Calculated properties

rhombohedral BaTiO3 (R3m)
functional: rigid-ion Morse (force field)
relative total energy (Amm2 phase taken as zero): 0.00 meV per atom

rhombohedral silver antimony telluride
functional: DFT (LDA)
remark: doubtful: it includes the strain energy of another functional's geometry
relative total energy (Amm2 phase taken as zero): -61.70 meV per atom